Calculated properties

Within r2SCAN, gallium substituting for hafnium near the interface of amorphous HfO<sub>2</sub> on amorphous In<sub>3</sub>GaZn<sub>2</sub>O<sub>8</sub> (interface 2, depth 2.0 Å into a-HfO<sub>2</sub>, 7 oxygen neighbors) (remark: one site in one model; shallow levels aren't counted) is found to have a stable charge state at the VBM of amorphous In<sub>3</sub>GaZn<sub>2</sub>O<sub>8</sub> of 1 e and a q(E<sub>F</sub> = E<sub>CBM</sub>), a-In<sub>3</sub>GaZn<sub>2</sub>O<sub>8</sub> of -1 e.